DFT results

r²SCAN gives substitutional tungsten (W_Ga) with additional hydrogen near the a-HfO<sub>2</sub>/a-InGaZnO<sub>4</sub> heterointerface (2.8 Å into the amorphous InGaZnO4 from interface 1) (remark: one site in one model; binding against interstitial H probably comes from the glass's unlike sites, not an attraction; includes a wider rearrangement of the stack; an unsure charge correction; not checked against measurements) a binding energy (positive if bound) relative to interstitial H 5.8 Å into the amorphous InGaZnO4 (Fermi level at mid-gap of amorphous InGaZnO4) of 0.41 eV.